Calculated properties

B2 Mg2 Rh5 Zn1 [P4/mbm, no. 127] by r²SCAN -> elastic constant (C11) 292 GPa, elastic constant (C12) 140 GPa, elastic constant (C13) 118 GPa, elastic constant (C33) 386 GPa, elastic constant (C44) 89.2 GPa, elastic constant (C66) 91.5 GPa
Co2 La3 Zn2 [C2/m, no. 12] by r²SCAN -> elastic constant (C46) -0.7 GPa
C10H10ClNO3 [P21] by r²SCAN+rVV10 -> elastic constant (C11) 17.3 GPa, elastic constant (C12) 11.8 GPa, elastic constant (C13) 10.6 GPa, elastic constant (C22) 36.2 GPa, elastic constant (C23) 14.0 GPa, elastic constant (C33) 16.0 GPa
CaAg3Al2 [Cmmm] by r²SCAN -> elastic constant (C11) 147 GPa, elastic constant (C12) 45.6 GPa, elastic constant (C13) 44.4 GPa, elastic constant (C22) 122 GPa, elastic constant (C23) 53.0 GPa, elastic constant (C33) 170 GPa
V6O5F19 [Cm] by r²SCAN+U+rVV10 -> elastic constant (C11) 73.2 GPa, elastic constant (C12) 13.3 GPa, elastic constant (C13) 27.6 GPa, elastic constant (C22) 31.4 GPa, elastic constant (C23) 16.1 GPa, elastic constant (C33) 93.6 GPa
Ag2CuSnTe4 [I-42m] by r²SCAN+rVV10 -> elastic constant (C11) 58.1 GPa, elastic constant (C12) 44.2 GPa, elastic constant (C13) 46.1 GPa, elastic constant (C33) 64.3 GPa, elastic constant (C44) 18.4 GPa, elastic constant (C66) 14.6 GPa
Cu2 In5 Y4 [P2/m, no. 10] by r²SCAN -> elastic constant (C46) 2.5 GPa
O30 Ti19 [P1, no. 1] by r²SCAN+U -> elastic constant (C24) -9.2 GPa, elastic constant (C25) 7.1 GPa, elastic constant (C26) 2.4 GPa, elastic constant (C34) 4.9 GPa, elastic constant (C35) 2.0 GPa, elastic constant (C36) -1.3 GPa
Ca6 O8 Pt1 [Fm3̄m, no. 225] by r²SCAN -> elastic constant (C11) 225 GPa, elastic constant (C12) 57.5 GPa, elastic constant (C44) 58.4 GPa
AgCu3F6 [C2/m] by r²SCAN -> elastic constant (C11) 140 GPa, elastic constant (C12) 97.9 GPa, elastic constant (C13) 72.7 GPa, elastic constant (C22) 174 GPa, elastic constant (C23) 55.6 GPa, elastic constant (C33) 63.7 GPa
Ba6SeS3Br2 [C2/m] by r²SCAN+rVV10 -> elastic constant (C44) 34.1 GPa, elastic constant (C55) 34.1 GPa, elastic constant (C66) 23.3 GPa, elastic constant (C15) -15.3 GPa, elastic constant (C25) 15.3 GPa, elastic constant (C35) 0.0 GPa
Al6 Mn1 Ru5 [Cmmm, no. 65] by r²SCAN -> elastic constant (C44) 133 GPa, elastic constant (C55) 136 GPa, elastic constant (C66) 101 GPa